Computed values

MgCl2(10-14), reaction Mg* + 2 Cl* + PF3(g) → Mg vacancy + MgCl2(PF3)(g) at a top Mg atom (originally bonded to 5 Cl), 1.56 nm² cell / ωB97M-V//r2SCAN+rVV10 (remark: not checked against measurements) / overall reaction energy per atom removed: 3.15 eV
pristine tungsten (110) substrate, C atom (bonded to 3 H and C; one of 3 alike) of intact adsorbed (2,4-dimethylpentadienyl)(ethylcyclopentadienyl)ruthenium, at a coverage of 0.88/nm² / PBEsol ΔSCF on r2SCAN+rVV10 geometries (remark: not checked against measurements; partly dissociated, with a bond stretched by over 18%) / core-level C 1s binding-energy shift (relative to C bonded to 3 H and C in gaseous Ru(EtCp)(dmpd), C-C 1.50 Å, after adding the adsorbate-free surface's work function): -0.37 eV
Si-I, complex of Sn at a substitutional site and Ga at a substitutional site, M_tot = 1 μ_B at q = 0, M_tot = 0 μ_B at q = -1 / DD-r2SCAN (remark: the pair isn't bound at some charges; such values missed their lab check) / vertical emission energy for radiative capture of an electron by the defect in charge state 0: 0.81 eV / vertical optical ionization energy, hole to the valence band, initial charge state 0: 0.34 eV
amorphous In-Ga-Zn-O (In:Ga:Zn = 1:2:1), Ga atom (bonded to 4 O; to 5 O without the defect; 2.30 Å from the defect) at an O vacancy (charge +2; the missing O was bonded to 2 Ga and 1 Zn; nearest metals Zn at 2.1 Å, Ga at 2.3 Å, Ga at 2.9 Å, Ga at 3.0 Å and Zn at 3.7 Å) / HSE06 on r2SCAN geometries (remark: such values missed their lab check; a learned potential made the glass) / gallium-71 quadrupolar coupling C_Q: 20.3 MHz
gaseous Co(acac)(C4H6)⁻, quartet, anion of: (acetylacetonato)(butadiene)cobalt / r2SCAN-D4//ωB97X-D3(BJ) (remark: a ground state's spin is unsure) / E_el(doublet) − E_el(quartet): -0.33 eV
tetragonal SrTiO3, Ti-site Al, M_tot = 1 μ_B at q = 0, M_tot = 0 μ_B at q = -1 / HSE06 (remark: one charge is never the lowest (negative U); depends on the cell's size; may include a distortion of the host itself) / configuration coordinate displacement ΔQ for the 0/-1 transition: 2.65 amu^½ Å / ΔR_max between charge states 0 and -1: 0.15 Å
rock salt AlN with Mg on 25% of the cation sites and Hf on 25% of the cation sites, stress-free, one quasi-random Al24Mg12Hf12N48 cell / HSE06 on r2SCAN+rVV10 geometries (remark: the same calculation in r2SCAN+rVV10 missed its lab check) / E − E_wz: 105.7 meV per formula unit
MgCp2 adsorbed on bare TiN(100), non-dissociative adsorption, θ = 0.86 nm⁻² / r2SCAN+rVV10 (remark: partly dissociated, with a bond stretched by over 18%) / shortest Mg(adsorbate)-N(surface) bond length: 2.08 Å / largest change in d(Mg–C) from the free to the adsorbed molecule: 2.005 Å / largest-magnitude change in C-C bond length on adsorption (signed): -0.022 Å